First-principles data

Nb3W (space group Fm-3m) was studied in r2SCAN, where its absorptive part of the interband relative permittivity at 0.5 eV equals 30, its absorptive part of the interband relative permittivity at 0.75 eV equals 13, its absorptive part of the interband relative permittivity at 1 eV equals 12, its absorptive part of the interband relative permittivity at 1.25 eV equals 13, its absorptive part of the interband relative permittivity at 1.5 eV equals 17 and its absorptive part of the interband relative permittivity at 2 eV equals 20. Within r2SCAN, Ca3Pt2Sn7 (space group Cmmm) is found to have an absorptive part of the interband relative permittivity at 0.5 eV of 68, an absorptive part of the interband relative permittivity at 0.75 eV of 38, an absorptive part of the interband relative permittivity at 1 eV of 29, an absorptive part of the interband relative permittivity at 1.25 eV of 27, an absorptive part of the interband relative permittivity at 1.5 eV of 26 and an absorptive part of the interband relative permittivity at 2 eV of 17. Mg4NiZn3 (space group P4/mmm) was studied in r2SCAN, where its absorptive part of the interband relative permittivity at 3 eV equals 8.2 and its absorptive part of the interband relative permittivity at 5 eV equals 2.2. Within r2SCAN, YPt4ZnAl2 (space group R-3m) is found to have an absorptive part of the interband relative permittivity at 3 eV of 8.7 and an absorptive part of the interband relative permittivity at 5 eV of 6.6. ScPt2Zn (space group Pmmn) was studied in r2SCAN, where its absorptive part of the interband relative permittivity at 3 eV equals 12 and its absorptive part of the interband relative permittivity at 5 eV equals 9.6. Within r2SCAN, Pd8Sn (space group I4/mmm) is found to have an absorptive part of the interband relative permittivity at 0.5 eV of 87, an absorptive part of the interband relative permittivity at 0.75 eV of 53, an absorptive part of the interband relative permittivity at 1 eV of 38, an absorptive part of the interband relative permittivity at 1.25 eV of 30, an absorptive part of the interband relative permittivity at 1.5 eV of 23 and an absorptive part of the interband relative permittivity at 2 eV of 17. CoPt7 (space group Fm-3m) was studied in r2SCAN, where its absorptive part of the interband relative permittivity at 3 eV equals 11 and its absorptive part of the interband relative permittivity at 5 eV equals 4.9. Within r2SCAN, Ca2LaMg5 (space group I4/mmm) is found to have an absorptive part of the interband relative permittivity at 3 eV of 7.0 and an absorptive part of the interband relative permittivity at 5 eV of 3.0. Within r2SCAN, RuB (space group Immm) is found to have an absorptive part of the interband relative permittivity at 0.5 eV of 30, an absorptive part of the interband relative permittivity at 0.75 eV of 18, an absorptive part of the interband relative permittivity at 1 eV of 12, an absorptive part of the interband relative permittivity at 1.25 eV of 9.2, an absorptive part of the interband relative permittivity at 1.5 eV of 8.0 and an absorptive part of the interband relative permittivity at 2 eV of 7.2. LaRh2Sb (space group Pnma) was studied in r2SCAN, where its absorptive part of the interband relative permittivity at 0.5 eV equals 42, its absorptive part of the interband relative permittivity at 0.75 eV equals 32, its absorptive part of the interband relative permittivity at 1 eV equals 30, its absorptive part of the interband relative permittivity at 1.25 eV equals 24, its absorptive part of the interband relative permittivity at 1.5 eV equals 26 and its absorptive part of the interband relative permittivity at 2 eV equals 18. Within r2SCAN, TiTaCAs (space group P-3m1) is found to have an absorptive part of the interband relative permittivity at 0.5 eV of 67, an absorptive part of the interband relative permittivity at 0.75 eV of 54, an absorptive part of the interband relative permittivity at 1 eV of 40, an absorptive part of the interband relative permittivity at 1.25 eV of 31, an absorptive part of the interband relative permittivity at 1.5 eV of 26 and an absorptive part of the interband relative permittivity at 2 eV of 19. Sc3Pd4Sn (space group P4/mmm) was studied in r2SCAN, where its absorptive part of the interband relative permittivity at 0.5 eV equals 46, its absorptive part of the interband relative permittivity at 0.75 eV equals 48, its absorptive part of the interband relative permittivity at 1 eV equals 31, its absorptive part of the interband relative permittivity at 1.25 eV equals 24, its absorptive part of the interband relative permittivity at 1.5 eV equals 17 and its absorptive part of the interband relative permittivity at 2 eV equals 9.0. Within r2SCAN, Ba4Pt3Au (space group Pmm2) is found to have an absorptive part of the interband relative permittivity at 3 eV of 13 and an absorptive part of the interband relative permittivity at 5 eV of 5.0. Within r2SCAN, SrRhGa3 (space group P6_3/mmc) is found to have an absorptive part of the interband relative permittivity at 3 eV of 13 and an absorptive part of the interband relative permittivity at 5 eV of 6.5. Rh5Zn2SiB2 (space group P4/mbm) was studied in r2SCAN, where its absorptive part of the interband relative permittivity at 0.5 eV equals 40, its absorptive part of the interband relative permittivity at 0.75 eV equals 35, its absorptive part of the interband relative permittivity at 1 eV equals 38, its absorptive part of the interband relative permittivity at 1.25 eV equals 27, its absorptive part of the interband relative permittivity at 1.5 eV equals 21 and its absorptive part of the interband relative permittivity at 2 eV equals 18. Within r2SCAN, NiRhAs (space group Pnma) is found to have an absorptive part of the interband relative permittivity at 3 eV of 14 and an absorptive part of the interband relative permittivity at 5 eV of 7.5.